| Compound | Space group | System | Method | Remark | Stretching force constant between Ni and C (the nearest C) [eV/Å²] | Stretching force constant between Ni and C (the 2nd to 4th nearest C) [eV/Å²] |
|---|---|---|---|---|---|---|
| C | Fd$\bar{3}$m, cubic | Ni at a substitutional site, charge +1, 1 unpaired electron | HSE | rough, as its spin state depends on the k-points; rough, as a distortion around the defect is nearly unstable | 24.7 | 22.5 |